Simulation summary

Nb2Cr2C3 in Cmcm was studied in DFT-r2SCAN, where its calculated band gap equals 0.00 eV.
Within DFT-r2SCAN, Ta3Nb2B6 in Cmmm is found to have a calculated density of 11.19 g/cm³, an energy above the convex hull of competing phases of 11 meV/atom, an E_coh per atom of 7.56 eV per atom and a density of states at the Fermi level of 0.24 per eV per atom.
silver indium tungstate (AgInW₂O₈) in P2/c, no. 13 was studied in HSE06 (on a learned potential's structures, which DFT didn't relax again where its forces were small, with any size correction from that potential's own relaxations, and in HSE06's lattice), where its lowest barrier to long-range interstitial Cu migration with the HSE06 hybrid functional equals 0.17 eV.
Within r2SCAN+rVV10, In7 Sb1 Se20 in Cm, no. 8 (anion: Se) is found to have a reaction energy for hydrolysis to H₂Se of 0.17 eV per H₂O.
Within DFT-r2SCAN, N1 Th1 Tl1 in P4/nmm, no. 129 is found to have a cell volume per atom of 23.7 Å^3/atom.
Within DFT-r2SCAN, a (1 1 1) slab of Hf1 Ir1 V1 in Cmcm, no. 63 is found to have a surface energy per unit area of 2.71 J/m².
Fe1 Nb4 S8 in P6₃/mmc, no. 194 was studied in DFT-r2SCAN, where its shear elastic modulus equals 58 GPa and its Young's modulus of elasticity equals 140 GPa.
A (1 1 1̄) slab of Ni1 Pt1 Si2 in P2₁/m, no. 11 (spin-paired calculation) was studied in DFT-r2SCAN, where its surface energy per unit area equals 1.45 J/m².